We ran DD-RSH-CAM on Cs2Ac2SeS3 (space group Pm) and found that its theoretical minimum direct energy gap is 4.262 eV.

We ran HSE06 on SrCaSe4 (space group P2/c) (remark: without LO-TO splitting) and found that its highest Γ-point phonon frequency is 259 cm⁻¹.

When Au4Ag3 (space group I4/mmm) is calculated with EAM (force field), the V/N is 16.9 Å^3/atom.

When MoRu2Ni (space group P-6m2) (at 1.5 GPa) is calculated with PBEsol, the DOS within ~0.2 eV of EF is 1.306 states/eV per atom, the average Fermi velocity is 3.104 10⁵ m/s, the Drude ħω_p (rms average over x, y and z) is 6.033 eV, the ħω_p,ab is 6.290 eV, the ħω_p,c is 5.484 eV and the ρ0λ averaged over transport directions is 5.659 10⁻¹⁶ Ω m².

When BaAgAuGa2 (space group Imm2) is calculated with LDA, the DOS within ~0.2 eV of EF is 0.388 states/eV per atom.

We ran GAM on InGa3AlSb5 (space group R3m) (+2% biaxial strain in the (0001) plane) (remark: without LO-TO splitting) and found that its highest Γ-point phonon frequency is 287 cm⁻¹.

When Cu3Au-type NbIr3 (+2.25% biaxial strain in the (001) plane, other dimensions held) is calculated with r2SCAN, the DOS within ~0.2 eV of EF is 0.372 states/eV per atom, the average Fermi velocity is 6.194 10⁵ m/s, the E_strained − E_unstrained is 34.57 meV atom⁻¹ and the direction-averaged in-plane stress σip (positive for tension) is 15.65 GPa.

We ran TASK on Ni2SiO4 (space group Fd-3m) (-0.8% biaxial strain in the (110) plane) and found that its total magnetic moment per atom is 0.57 Bohr magnetons per atom.

We ran r2SCAN on WVGeSi3 (space group Amm2) and found that its formation energy per atom is -0.25 eV/atom.

We ran MS2 on InAl2As2P (space group P3m1) and found that its formation energy per atom is -0.47 eV/atom.

We ran r2SCAN on Sc2InN3 (space group I4/mmm) (at 5 GPa) (remark: without LO-TO splitting) and found that its highest Γ-point phonon frequency is 603 cm⁻¹.

We ran PBEsol on zincblende CdS (+1.6% uniaxial strain along [111]) (remark: doubtful) and found that its static relative permittivity is 10.0. In experiments on unstrained CdS (hexagonal, P63mc), the static permittivity is 8.9 (single crystal).